Ga3AsTeSe2 (#8) was studied in rev-vdW-DF2, where its net magnetic moment μ equals 0.00 μB per atom.

Within r2SCAN, the (001) Ca2TmTaO6 surface (#44) is found to have a surface formation energy of 0.97 J/m2.

Within perturbation theory (r2SCAN), CuMg2GaSe4 (I-42m) is found to have a high-frequency dielectric constant ε_∞ used in the AMSET calculation of 6.1.

Within r2SCAN, from the Fermi surface, TaAl (#123) is found to have a mean plasma energy ħω_p of 5.57 eV.